With BEEF-vdW, we obtain for the Cs2InBiI6 (10-10) surface (space group R-3, rhombohedral) (7.7 Å thick layer) (remark: doubtful: it includes the strain energy of another functional's geometry) a γ_surf of 0.15 J/m^2.